[r2SCAN] SrZn2InGe (space group I4mm): unscreened Drude plasma energy = 4.72 eV, minimum Drude plasma frequency over polarization directions = 2.97 eV, lowest-energy plasmon = 12.29 eV, fraction of incident sunlight absorbed by an opaque specimen = 44 %, visible light transmittance of a 10 nm film = 20 %, energy width ΔE of the hyperbolic window = 0.49 eV
[r2SCAN] ZrTi2Pd9 (space group P4/mmm): unscreened Drude plasma energy = 2.18 eV, minimum Drude plasma frequency over polarization directions = 1.76 eV, lowest-energy plasmon = 9.21 eV, fraction of incident sunlight absorbed by an opaque specimen = 40 %, visible light transmittance of a 10 nm film = 9 %, energy width ΔE of the hyperbolic window = 0.00 eV
[r2SCAN] CaAg2 (space group P6/mmm): unscreened Drude plasma energy = 5.99 eV, minimum Drude plasma frequency over polarization directions = 5.07 eV, lowest-energy plasmon = 3.78 eV, width of the transparency window above the plasmon = 0.00 eV, LSPR quality factor −ε′/ε″ (λ = 633 nm) = 0.81, fraction of incident sunlight absorbed by an opaque specimen = 27 %
[r2SCAN] TiV2C (space group Cmcm): unscreened Drude plasma energy = 3.29 eV, minimum Drude plasma frequency over polarization directions = 2.69 eV, lowest-energy plasmon = 14.50 eV, fraction of incident sunlight absorbed by an opaque specimen = 45 %, visible light transmittance of a 10 nm film = 20 %, energy width ΔE of the hyperbolic window = 0.00 eV
[r2SCAN] SrPtSi (space group P213): unscreened Drude plasma energy = 2.75 eV, lowest-energy plasmon = 12.48 eV, fraction of incident sunlight absorbed by an opaque specimen = 50 %, visible light transmittance of a 10 nm film = 27 %, average imaginary part of the interband relative permittivity (800–2500 nm) = 22
[r2SCAN] LaCuAl4Ge2 (space group R-3m): unscreened Drude plasma energy = 3.32 eV, minimum Drude plasma frequency over polarization directions = 2.06 eV, lowest-energy plasmon = 14.89 eV, fraction of incident sunlight absorbed by an opaque specimen = 50 %, visible light transmittance of a 10 nm film = 19 %, energy width ΔE of the hyperbolic window = 0.20 eV
[r2SCAN] La2MgAu4Ga3 (space group P-4m2): unscreened Drude plasma energy = 4.18 eV, minimum Drude plasma frequency over polarization directions = 3.26 eV, lowest-energy plasmon = 11.28 eV, LSPR quality factor −ε′/ε″ (λ = 633 nm) = 0.28, fraction of incident sunlight absorbed by an opaque specimen = 38 %, visible light transmittance of a 10 nm film = 32 %
[r2SCAN] VMoPt2 (space group P4/mmm): unscreened Drude plasma energy = 4.96 eV, minimum Drude plasma frequency over polarization directions = 4.66 eV, fraction of incident sunlight absorbed by an opaque specimen = 36 %, visible light transmittance of a 10 nm film = 10 %, energy width ΔE of the hyperbolic window = 0.00 eV, average imaginary part of the interband relative permittivity (800–2500 nm) = 42
[r2SCAN] LaAg4Ga8 (space group I4/mmm): unscreened Drude plasma energy = 4.82 eV, minimum Drude plasma frequency over polarization directions = 4.42 eV, lowest-energy plasmon = 12.65 eV, LSPR quality factor −ε′/ε″ (λ = 633 nm) = 0.70, fraction of incident sunlight absorbed by an opaque specimen = 26 %, visible light transmittance of a 10 nm film = 16 %
[r2SCAN+rVV10] AgIrTe4 (space group P2/m): unscreened Drude plasma energy = 2.40 eV, minimum Drude plasma frequency over polarization directions = 1.40 eV, lowest-energy plasmon = 18.09 eV, fraction of incident sunlight absorbed by an opaque specimen = 48 %, visible light transmittance of a 10 nm film = 28 %, energy width ΔE of the hyperbolic window = 0.00 eV
[r2SCAN] SrAuIn (space group P-62m): unscreened Drude plasma energy = 4.24 eV, minimum Drude plasma frequency over polarization directions = 3.93 eV, lowest-energy plasmon = 11.13 eV, LSPR quality factor −ε′/ε″ (λ = 633 nm) = 0.67, fraction of incident sunlight absorbed by an opaque specimen = 36 %, visible light transmittance of a 10 nm film = 34 %
[r2SCAN] Mg2RuGa6 (space group P-3m1): unscreened Drude plasma energy = 4.13 eV, minimum Drude plasma frequency over polarization directions = 3.92 eV, lowest-energy plasmon = 14.72 eV, LSPR quality factor −ε′/ε″ (λ = 633 nm) = 0.06, fraction of incident sunlight absorbed by an opaque specimen = 37 %, visible light transmittance of a 10 nm film = 18 %
[r2SCAN] TiV2Ni (space group P4mm): unscreened Drude plasma energy = 3.32 eV, minimum Drude plasma frequency over polarization directions = 3.17 eV, lowest-energy plasmon = 15.32 eV, LSPR quality factor −ε′/ε″ (λ = 633 nm) = 0.19, fraction of incident sunlight absorbed by an opaque specimen = 37 %, visible light transmittance of a 10 nm film = 20 %
[r2SCAN] EuIn2 (space group P6_3/mmc): unscreened Drude plasma energy = 1.79 eV, minimum Drude plasma frequency over polarization directions = 1.33 eV, lowest-energy plasmon = 11.37 eV, fraction of incident sunlight absorbed by an opaque specimen = 44 %, visible light transmittance of a 10 nm film = 14 %, energy width ΔE of the hyperbolic window = 0.00 eV
[r2SCAN] SrYIn4O8 (space group R3m): unscreened Drude plasma energy = 2.36 eV, minimum Drude plasma frequency over polarization directions = 2.15 eV, lowest-energy plasmon = 1.19 eV, onset of interband transitions = 1.40 eV, width of the transparency window above the plasmon = 0.21 eV, fraction of incident sunlight absorbed by an opaque specimen = 80 %
[r2SCAN] Sr3Hf2ZrAs6 (space group C2/m): unscreened Drude plasma energy = 1.78 eV, minimum Drude plasma frequency over polarization directions = 1.49 eV, lowest-energy plasmon = 15.37 eV, fraction of incident sunlight absorbed by an opaque specimen = 59 %, visible light transmittance of a 10 nm film = 41 %, energy width ΔE of the hyperbolic window = 0.00 eV
[r2SCAN] SrAuIn2 (space group Cmcm): unscreened Drude plasma energy = 4.19 eV, minimum Drude plasma frequency over polarization directions = 3.79 eV, lowest-energy plasmon = 11.04 eV, LSPR quality factor −ε′/ε″ (λ = 633 nm) = 0.04, fraction of incident sunlight absorbed by an opaque specimen = 39 %, visible light transmittance of a 10 nm film = 20 %
[r2SCAN] Ni2ZnGa2 (space group P4/mbm): unscreened Drude plasma energy = 5.04 eV, minimum Drude plasma frequency over polarization directions = 4.79 eV, lowest-energy plasmon = 13.91 eV, LSPR quality factor −ε′/ε″ (λ = 633 nm) = 0.14, fraction of incident sunlight absorbed by an opaque specimen = 42 %, visible light transmittance of a 10 nm film = 21 %
[r2SCAN] Ca3Ag8Zn3 (space group Immm): unscreened Drude plasma energy = 4.98 eV, minimum Drude plasma frequency over polarization directions = 4.62 eV, lowest-energy plasmon = 8.33 eV, LSPR quality factor −ε′/ε″ (λ = 633 nm) = 1.9, fraction of incident sunlight absorbed by an opaque specimen = 19 %, visible light transmittance of a 10 nm film = 38 %
[r2SCAN+U] cubic PbMnO3: unscreened Drude plasma energy = 3.29 eV, lowest-energy plasmon = 11.11 eV, fraction of incident sunlight absorbed by an opaque specimen = 65 %, visible light transmittance of a 10 nm film = 74 %, average imaginary part of the interband relative permittivity (800–2500 nm) = 9.3
[r2SCAN] Ti4ZnGaN2 (space group P-6m2): unscreened Drude plasma energy = 2.47 eV, minimum Drude plasma frequency over polarization directions = 1.98 eV, lowest-energy plasmon = 15.56 eV, fraction of incident sunlight absorbed by an opaque specimen = 44 %, visible light transmittance of a 10 nm film = 23 %, energy width ΔE of the hyperbolic window = 0.00 eV
[r2SCAN] Ca2MgPt2 (space group C2/c): unscreened Drude plasma energy = 3.46 eV, minimum Drude plasma frequency over polarization directions = 2.62 eV, lowest-energy plasmon = 8.48 eV, LSPR quality factor −ε′/ε″ (λ = 633 nm) = 0.21, fraction of incident sunlight absorbed by an opaque specimen = 43 %, visible light transmittance of a 10 nm film = 35 %
[r2SCAN] MnZn3 (space group P6_3/mmc): unscreened Drude plasma energy = 7.11 eV, minimum Drude plasma frequency over polarization directions = 6.97 eV, lowest-energy plasmon = 13.88 eV, LSPR quality factor −ε′/ε″ (λ = 633 nm) = 0.42, fraction of incident sunlight absorbed by an opaque specimen = 33 %, visible light transmittance of a 10 nm film = 31 %
[r2SCAN] ScRhAuZn (space group I-4m2): unscreened Drude plasma energy = 5.10 eV, minimum Drude plasma frequency over polarization directions = 3.40 eV, lowest-energy plasmon = 12.41 eV, fraction of incident sunlight absorbed by an opaque specimen = 41 %, visible light transmittance of a 10 nm film = 24 %, energy width ΔE of the hyperbolic window = 0.20 eV
[r2SCAN] YCo2Al (space group Pmma): unscreened Drude plasma energy = 3.19 eV, minimum Drude plasma frequency over polarization directions = 2.33 eV, lowest-energy plasmon = 14.54 eV, fraction of incident sunlight absorbed by an opaque specimen = 41 %, visible light transmittance of a 10 nm film = 22 %, energy width ΔE of the hyperbolic window = 0.00 eV
[r2SCAN] ScAlGe2 (space group I4/mmm): unscreened Drude plasma energy = 4.51 eV, minimum Drude plasma frequency over polarization directions = 3.86 eV, lowest-energy plasmon = 16.63 eV, fraction of incident sunlight absorbed by an opaque specimen = 35 %, visible light transmittance of a 10 nm film = 12 %, energy width ΔE of the hyperbolic window = 0.00 eV
[r2SCAN] La3Ni2Sn4 (space group C2/m): unscreened Drude plasma energy = 2.69 eV, minimum Drude plasma frequency over polarization directions = 1.76 eV, lowest-energy plasmon = 13.06 eV, fraction of incident sunlight absorbed by an opaque specimen = 50 %, visible light transmittance of a 10 nm film = 27 %, energy width ΔE of the hyperbolic window = 0.00 eV
[r2SCAN+rVV10] La3Ge3Cl2 (space group C2/m): unscreened Drude plasma energy = 1.86 eV, minimum Drude plasma frequency over polarization directions = 0.64 eV, lowest-energy plasmon = 11.75 eV, fraction of incident sunlight absorbed by an opaque specimen = 62 %, visible light transmittance of a 10 nm film = 37 %, energy width ΔE of the hyperbolic window = 0.00 eV
[r2SCAN] Sr2Pt4AgSi3 (space group P-4m2): unscreened Drude plasma energy = 4.47 eV, minimum Drude plasma frequency over polarization directions = 3.28 eV, lowest-energy plasmon = 14.20 eV, LSPR quality factor −ε′/ε″ (λ = 633 nm) = 0.62, fraction of incident sunlight absorbed by an opaque specimen = 38 %, visible light transmittance of a 10 nm film = 38 %
[r2SCAN] LaFeGeN (space group P4/nmm): unscreened Drude plasma energy = 3.31 eV, minimum Drude plasma frequency over polarization directions = 2.08 eV, lowest-energy plasmon = 14.08 eV, fraction of incident sunlight absorbed by an opaque specimen = 61 %, visible light transmittance of a 10 nm film = 41 %, energy width ΔE of the hyperbolic window = 0.00 eV
[r2SCAN] Ni2Pd3Au (space group P4/mmm): unscreened Drude plasma energy = 5.99 eV, minimum Drude plasma frequency over polarization directions = 5.42 eV, LSPR quality factor −ε′/ε″ (λ = 633 nm) = 0.61, fraction of incident sunlight absorbed by an opaque specimen = 29 %, visible light transmittance of a 10 nm film = 24 %, energy width ΔE of the hyperbolic window = 0.00 eV
[r2SCAN] Ti2Fe2Rh2InAl (space group P-4m2): unscreened Drude plasma energy = 2.81 eV, minimum Drude plasma frequency over polarization directions = 2.69 eV, lowest-energy plasmon = 15.53 eV, fraction of incident sunlight absorbed by an opaque specimen = 46 %, visible light transmittance of a 10 nm film = 22 %, energy width ΔE of the hyperbolic window = 0.00 eV